H in-diffusion saddle point for the Si termination of ZrSi2(021), axes c < a < b, the most weakly bound atom of an adsorbed layer of 9.8 H atoms/nm² (6 per cell), with the others left on the surface, between its most stable site up to 2.58 Å deep and that 2.58 to 5.16 Å deep
functional: rev-vdW-DF2
lower frequency of the two H modes orthogonal to the reaction coordinate in a rigid host: 1049 cm-1
wavenumber ν̃ of the higher of two localised H modes across the path in a static lattice: 1137 cm-1